DFT results

Compound, Case, Functional, Ir-O distance to the leaving ligand in the reactant [Å], Total Wiberg-Mayer bond order to the leaving ligand, Bader charge on the leaving ligand in the reactant [e], Electronic dissociation energy to unrelaxed fragments [kJ/mol]
gas-phase reaction Ir(thd)(chd) → Ir(chd) + thd, "chd: 1,3-cyclohexadiene, thd: 2,2,6,6-tetramethyl-3,5-heptanedionato", PBE0-D3(BJ), 2.022, 0.78, -0.62, 593
gas-phase reaction Ir(hfac)(chd) → Ir(chd) + hfac, "chd: 1,3-cyclohexadiene, hfac: hexafluoroacetylacetonato", PBE0-D3(BJ), 2.036, 0.75, -0.71, 602
gas-phase reaction Ir(hfac)(CO)2 → Ir(CO)2 + hfac, hfac: hexafluoroacetylacetonato, PBE0-D3(BJ), 2.032, 0.65, -0.66, 586
gas-phase reaction Ir(thd)(C2H4)2 → Ir(C2H4)2 + thd, "thd: 2,2,6,6-tetramethyl-3,5-heptanedionato", PBE0-D3(BJ), 2.026, 0.75, -0.59, 572